Simulation summary

## (2×1)-reconstructed Si(100) surface with each dimer atom capped by a single H, band of the symmetric N-C stretch of CH2 bonded to C and N (mixed with the antisymmetric Hf-N stretch of N bonded to two C and Hf; skeletal bend at N bonded to two C and Hf; the lower in wavenumber of 2 such; one mode per cell) at the reacting site after the step Si-H* + Hf(NEt2)4 → Si-Hf(NEt2)3* + HNEt2, supercell cross-section 1.2 nm²
rev-vdW-DF2 results
remark: not checked against measurements; the product may have lower forms
IR intensity per cell from the dynamic dipole normal to the surface: 1.3 km/mol

## (0001) face of 4H-SiC with each surface silicon capped by a single OH group, band of the bend of OH bonded to Si (mixed with the Si-O stretch of OH bonded to Si; motion of the slab's own bonds; 7 modes per cell) at the reacting site after the step O-H* + HfCl4 → O-HfCl3* + HCl, supercell cross-section 1.0 nm²
DFT-PBEsol results
remark: not checked against measurements; an idealized termination; the product may have lower forms; rough, from few k-points
in-plane IR intensity per cell (x + y): 700 km/mol

## Mo(110), with half a layer of O in threefold hollows (2×1), band of the scissor of NH2 bonded to Mo and N (one mode per cell) at the reacting site after the step N2H4 → NHNH2* + H* (N2H4 dissociates at a bond to H), 1.1 nm² cell
r²SCAN+rVV10 results
remark: not checked against measurements; the product may have lower forms
IR intensity per cell from the dynamic dipole normal to the surface: 18 km/mol

## clean Rh(111) surface, band of the C-H stretch of CH3 bonded to two Rh (the lower in wavenumber of 2 such; one mode per cell) at the reacting site after the step OMe* → O* + CH3* (earlier: OMe is adsorbed alone), supercell cross-section 1.0 nm²
rev-vdW-DF2 results
remark: not checked against measurements; the product may have lower forms
IR intensity per cell from the dynamic dipole normal to the surface: 1.7 km/mol

## amorphous InGaZnO4 with 6.9 OH/nm², band of the Ga-O stretch of O bonded to Ga, In and Zn (mixed with the Zn-O stretch of O bonded to two Ga and two Zn; one mode per cell) at the reacting site after the step O-H* + ZnEt2 → O-ZnEt* + C2H6, supercell cross-section 1.2 nm²
DFT-PBEsol results
remark: not checked against measurements; one small patch, and a learned potential made the glass; the product may have lower forms; less sure, as it couples to atoms that were held
IR intensity per cell from the dynamic dipole normal to the surface: 13 km/mol

## α-cristobalite SiO2(101) with 4.9 single silanols per nm², band of the O-H stretch of weakly hydrogen-bonded OH bonded to Si (2 modes per cell) at the reacting site before the step O-HfCl3* + HCOOH → O-HfCl2(O2CH)* + HCl (earlier: HfCl4 binds at O-H and loses Cl as HCl), 1.6 nm² cell
r²SCAN+rVV10 results
remark: not checked against measurements
IR intensity per cell from the dynamic dipole normal to the surface: 82 km/mol

## hydroxylated α-Al2O3(0001) surface with 15.3 bridging OH groups per nm², band of the bend of OH bonded to two Al and Ru (mixed with the bend of OH bonded to two Al; the highest in wavenumber of 3 such; one mode per cell) at the reacting site after the step O-H* + Ru(EtCp)2 → O-Ru(EtCp)* + EtCpH, supercell cross-section 1.4 nm²
DFT-PBEsol results
remark: not checked against measurements; the product may have lower forms; rough, from few k-points
in-plane IR intensity per cell (x + y): 530 km/mol

## Si0.5Ge0.5(100) with OH on the Si atom and H on the Ge atom of every dimer, alternating sides along the row, band of the Si-O stretch of O bonded to Mo and Si (mixed with the Mo-O stretch of O bonded to Mo and Si; bend of GeH bonded to three Si; one mode per cell) at the reacting site after the step O-H* + MoO2Cl2 → O-MoO2Cl* + HCl, supercell cross-section 1.2 nm²
rev-vdW-DF2 results
remark: not checked against measurements; one random arrangement of the alloy; the product may have lower forms
IR intensity per cell from the dynamic dipole normal to the surface: 0.1 km/mol

## OH-covered monoclinic HfO2(-111) (2.3 terminal OH nm⁻², 2.3 bridging OH nm⁻²), band of the antisymmetric deformation of CH3 bonded to C (mixed with the scissor of CH2 bonded to two C; 2 modes per cell) at the reacting site after the step O-H* + Si(nPr)Cl3 → O-Si(nPr)Cl2* + HCl, supercell cross-section 1.3 nm²
DFT-PBEsol results
remark: not checked against measurements; the product may have lower forms
IR intensity per cell from the dynamic dipole normal to the surface: 0.9 km/mol

## bare Ge(100), with buckled dimers (p(2×2)), band of the N-C stretch of CH2 bonded to C and N (2 modes per cell) at the reacting site after the step Hf(NEtMe)4 → Hf(NEtMe)3* + NEtMe*, 1.3 nm² cell
DFT-PBEsol results
remark: not checked against measurements; another conformer than in r2SCAN+rVV10; the product may have lower forms; rough, from few k-points
in-plane IR intensity per cell (x + y): 130 km/mol

## Ir(111), with a quarter layer of O in fcc hollows (2×2), band of the Ru-C stretch of CH bonded to two C and Ru (one mode per cell) at the reacting site after the step RuCp2 → C10H9Ru* + H* (RuCp2 dissociates at a C-H bond of a ring), 1.0 nm² cell
rev-vdW-DF2 results
remark: not checked against measurements; the product may have lower forms
IR intensity per cell from the dynamic dipole normal to the surface: 12 km/mol

## hydroxylated hexagonal La2O3(0001), with 10.0 OH per nm², band of the bend of OH bonded to three La (mixed with the bend of OH bonded to Hf and La; the 2nd highest in wavenumber of 4 such; one mode per cell) at the reacting site after the step O-H* + O-HfCl3* → (O)2HfCl2* + HCl (earlier: HfCl4 binds at O-H and loses Cl as HCl), 1.2 nm² cell
DFT-PBEsol results
remark: not checked against measurements; one of several forms of this termination; the product may have lower forms
IR intensity per cell from the dynamic dipole normal to the surface: 2.4 km/mol